DFT results

crystal; symmetry; case; method; result
Ba4SiCl4; C2/m; -; r2SCAN+D3(BJ)-ATM; formation energy per atom -2.1 eV/atom
TaMo(110) surface; I4/mmm, #139; 8.0 Å thick; r2SCAN+SOC; N(E) within ~0.2 eV of EF 0.978 states/eV per atom